DFT results

HSE06 hybrid DFT run on Mg₃Pt₁₂Au (P4/mmm, no. 123) finished: density of states N(E) averaged over approximately EF ± 0.4 eV = 0.631 states/eV per atom
optB86b-vdW run on IrSn₂ (Fm3̄m, no. 225), cobalt replacing iridium (CoIr), 1 in 8 finished: density of states N(E) averaged over approximately EF ± 0.4 eV = 0.471 states/eV per atom